With HISS, we obtain for Ta2WMn(110) surface in Fm-3m (6.6-Å-thick slab) (remark: doubtful) a magnetic moment of 0.51 μB/atom. Calculations on BaAg2VS4(010) surface in I222 (3.5-Å-thick slab) with HSE06 yield a magnetic moment of 0.12 μB/atom. With r2SCAN, we obtain for Fe5Ir(100) surface in Cmmm (6.1-Å-thick slab) a magnetic moment of 2.53 μB/atom. Calculations on CoPt4Pd(110) surface in P4/mmm (3.8-Å-thick slab) with r2SCAN yield a magnetic moment of 0.71 μB/atom. With HSE06, we obtain for CrBr2(001) surface in P42/mnm (5.6-Å-thick slab) a magnetic moment of 1.33 μB/atom. Calculations on LaMoO4 in I41/amd with PBEsol+SOC yield a magnetic moment of 0.16 μB/atom. With HSE03, we obtain for tetragonal Heusler FeRh2Sn(100) surface (4.1-Å-thick slab) a magnetic moment of 1.21 μB/atom. Calculations on CrRh2Co(100) surface in I4/mmm (3.7-Å-thick slab) with PBEsol (remark: doubtful) yield a magnetic moment of 0.20 μB/atom. With LDA, we obtain for SrAgCrTe3(010) surface in P21/m (6.3-Å-thick slab) a magnetic moment of 0.50 μB/atom. With HSE06, we obtain for a thin (101)-oriented layer of FeAu4 (thickness ≈ 8 Å, indexed as {551} in the underlying cubic cell) a magnetic moment of 0.69 μB/atom. Calculations on Rb2NiBr5(100) surface in I4mm (7.4-Å-thick slab) with r2SCAN yield a magnetic moment of 0.12 μB/atom. With HSE06, we obtain for FePd2Ni6(010) surface in C2/m (3.6-Å-thick slab) a magnetic moment of 1.10 μB/atom. With PBEsol, we obtain for HoOF in R-3m a magnetic moment of 1.33 μB/atom. With vdW-DF2, we obtain for Tl2ReBr6 in C2/m (remark: not the ground state) a magnetic moment of 0.33 μB/atom. With HSE06, we obtain for KSmF4 in Pnma a magnetic moment of 0.83 μB/atom. With r2SCAN, we obtain for Co4Ni(001) surface in Immm (18.3-Å-thick slab) a magnetic moment of 1.60 μB/atom. With HSE06, we obtain for Mn2Co4AlSn in C2/m a magnetic moment of 1.84 μB/atom. With HSE06, we obtain for MnFeSn4(100) surface in I422 (12.9-Å-thick slab) a magnetic moment of 0.95 μB/atom. With HSEsol, we obtain for Rb2RuCl5Br(100) surface in I4mm (10.6-Å-thick slab) a magnetic moment of 0.22 μB/atom. With TASK, we obtain for Al2MnWO8(010) surface in Cmmm (9.7-Å-thick slab) a magnetic moment of 0.25 μB/atom. With LDA, we obtain for Mn2Fe3 in C2/m a magnetic moment of 1.67 μB/atom. With PBEsol+SOC, we obtain for the (001) surface of NpN in Fm-3m (4.8 Å film) a magnetic moment of 1.71 μB/atom. With r2SCAN, we obtain for MnWIr6 in P-6m2 (remark: not the ground state) a magnetic moment of 0.35 μB/atom. With r2SCAN, we obtain for Mg2ZnNiO4 in Cmmm (remark: not the ground state) a magnetic moment of 0.25 μB/atom.